Computed values

According to PBEsol ΔSCF on r2SCAN geometries, the Ga(Al)-V(Al) complex in sapphire (alumina) (charge -3, atom: Ga with 6 O at 1.80 to 2.18 Å, part of the defect) (remark: such values missed their lab check, which had only other elements) has a core-level Ga 2p binding-energy shift (relative to Ga on Al's site at charge 0) of -1.10 eV.
According to r2SCAN+rVV10, Ge on In's site in free-standing monolayer InSe (remark: such values missed their lab check) has a transition level above valence band (+1/0) of 1.45 eV, a transition level below conduction band (+1/0) of 0.62 eV, a transition level relative to the vacuum level (+1/0) of -4.82 eV, a transition level above valence band (0/-1) of 1.93 eV, a transition level below conduction band (0/-1) of 0.14 eV and a transition level relative to the vacuum level (0/-1) of -4.34 eV.
At the transition-state theory on optB88-vdW//r2SCAN+rVV10 level, the reaction Hf(MeCp)2Me(OMe) → C14H19HfO* + H* (by C-H scission; Hf(MeCp)2Me(OMe) = methoxo(methyl)bis(methylcyclopentadienyl)hafnium) at a full inhibitor layer of acetylacetone (enol) (bound by Hacac → C5H7O2* + ½ H2; 2.5 per nm²), less one molecule per cell, on clean Ru(0001) (in-plane cell area 1.57 nm², pressure of the gas 10 Pa) (remark: not checked against measurements; assumes that the H is carried off; with estimated vibrations) shows a log10 of the net rate per site in s⁻¹, ignoring competing reactions (150 °C) of -2.5, a log10 of the net rate per site in s⁻¹, ignoring competing reactions (250 °C) of -2.9 and a log10 of the net rate per site in s⁻¹, ignoring competing reactions (350 °C) of -3.1.
At the ωB97M(2)//PBE0-D3(BJ) level, the gas-phase reaction Si(NCO)4 + NH3 → Si(NCO)3(NH2) + HNCO (remark: not checked against measurements; the barrier from the reactants' complex may be much higher) shows an activation enthalpy at 298 K (one step, from separated reactants) of 95.2 kJ/mol.
According to r2SCAN meta-GGA, N on O's site in amorphous In-Zn oxide (In:Zn = 2:1) (at an O site originally bonded to Zn at 2.07 Å, Zn at 2.10 Å, In at 2.17 Å, In at 2.32 Å) (remark: a learned potential made the glass; not checked against measurements, and a related check on crystals missed; one site in one model; in a larger cell the conduction band may take its electrons) has a transition level above valence band (+1/-1) of 0.59 eV.
According to r2SCAN meta-GGA, O in the symmetric tilt Σ3(111)/[1-10] GB of fcc Ir (most stable solute configuration, Γ = 1/0.77 atoms/nm²) has a shortest O-Ir distance from the solute of 1.98 Å, a Bader charge of the O solute of -0.85 e and a Voronoi volume of the O solute of 13.5 Å³.
At the ωB97M-V//ωB97X-D3(BJ) level, the gas-phase dissociative ionization e⁻ + SiF2Cl → SiFCl + F⁺ + 2 e⁻ (remark: not checked against measurements) shows a thermochemical threshold energy at 0 K of 21.82 eV.
At the DFT-LDA level, zinc-blende-type Al0.67Sc0.33N alloyed with Ca and Si at cation fractions of 4.17% and 4.17%, respectively (fully relaxed, single Al28Sc16Si2Ca2N48 SQS) (remark: not checked against measurements) shows an energy relative to the wurtzite phase of 99.9 meV per formula unit.
At the RPBE level, a F(Si) center in CoSi (cobalt monosilicide) in P213, no. 198 (remark: not checked against measurements; it's magnetic in only some functionals) shows a formation energy relative to that of F's most stable site (extreme Co-rich limit, where a native defect costs no energy) of 0.00 eV, a formation energy relative to that of F's most stable site (extreme Si-rich limit, where a native defect costs no energy) of 2.39 eV and a formation energy relative to that of F's most stable site (chemical potentials midway between their two extremes) of 0.66 eV.
At the r2SCAN+rVV10//rev-vdW-DF2 level, Al(CH3CH(CH2)CH3)(hfac) adsorbed on Al-terminated θ-CuAl2(001) (hfac: hexafluoroacetylacetonate) (remark: the same calculation in rev-vdW-DF2 missed its lab check) shows a formation energy (against Al(s), CH4(g), H2O(g), HF(g) and H2(g)) of 8.87 eV.
At the RPBE on r2SCAN geometries level, an Au(Ti) center in TiAl3 (titanium trialuminide) in I4/mmm, no. 139 (rich limits from the elemental reference phases or the onset of spontaneous vacancy formation, neglecting secondary compound phases) (remark: not checked against measurements) shows a solution energy (Ti-rich, Au from bulk Au) of 1.49 eV and a solution energy (Al-rich, Au from bulk Au) of -0.06 eV.
At the PBE0-D3(BJ) on r2SCAN+rVV10 geometries level, the reaction Si-CH3 + H2O → Si-OH + CH4 of one molecule with one Si-CH3 bond in methylated silica glass (SiCOH) with three Si atoms per methyl group (simulation cell Si30C10O55H30) (scission of one 1.83 Å bond chosen for its low-lying transition state, with 3 O and 1 C around the attacked silicon and 3 H and 1 Si around the leaving carbon, whose other bonds lie 110°, 111° and 112° from it) (remark: the same calculation in r2SCAN+rVV10 missed its lab check on reaction energies; the glass is a bond-switching model) shows a reaction energy (from the free gas and the empty glass, with the by-product removed to the gas, negative if favourable) of -1.16 eV.
According to DFT (PBEsol), In-substituted Al0.67Sc0.33N in the rocksalt structure (In cation-site fraction 12.5%) (fully relaxed, single Al26Sc16In6N48 SQS) (remark: not checked against measurements) has a lattice constant a of 4.295 Å.
According to RPBE//rev-vdW-DF2, the surface reaction AlI3_ads → AlI2_ads + I_ads on single-crystal Mo(111) (remark: it probably has a faster way to split) has an activation barrier from the adsorbed reactant of 0.05 eV and an energy of the transition state relative to the gas-phase reactant of -3.32 eV.
According to HSE06 on r2SCAN geometries, the vacancy on the N sublattice near the core of the pure-screw threading dislocation with b = [0001] in GaN (gallium nitride) in P63mc, no. 186 (b = [0001], u = [0001], lowest-energy core of those found, linear defect density 1/(10.4 Å)) (remark: not checked against measurements) has a most stable charge state (at the core, Fermi level at mid-gap) of 1 e, a most stable charge state (in the bulk, Fermi level at mid-gap) of 1 e, a transition level above the bulk valence band (+1/0, at the core) of 2.12 eV, a transition level above the bulk valence band (0/-1, at the core) of 2.24 eV, a transition level above the bulk valence band (+3/+1, in the bulk) of 0.42 eV and a transition level above the bulk valence band (+1/0, in the bulk) of 3.10 eV.
At the DD-PBE0 on HSE06 geometries level, a V(Ti) center in rutile titanium dioxide (spin-1/2 center with charge -1 and roughly C1 symmetry) (remark: this charge is never the stable one; the state is in doubt) shows a net spin on all the O atoms of 1.00 electrons and a net spin on all the Ti atoms of 0.00 electrons.